| Crystal | Symmetry | Case | Method | Result |
|---|---|---|---|---|
| CoCu2Al4(010) surface | Cm | film thickness 4.1 Å | hybrid DFT (HSE06) | magnetization M 0.26 μB/atom |
| SrCrF6 | R-3m | (11-20) surface, 10.7 Å film | vdW-DF2 | electronic density of states near the Fermi level (within about 0.2 eV) 0.477 states/eV per atom; spin polarization near the Fermi level 100 %; maximum atom-resolved spin moment 1.984 Bohr magnetons |
| AuInCr4S8 | F-43m | neutral In-on-Cr antisite defect, periodic cell with 28 atoms | r2SCAN-L | total spin moment per cell 21 Bohr magnetons; maximum atom-resolved spin moment 2.946 Bohr magnetons |
| In4S3Se3 | C2 | - | PET-MAD-S 1.6 (machine-learned potential) | atomic volume 24.0 Å³/atom |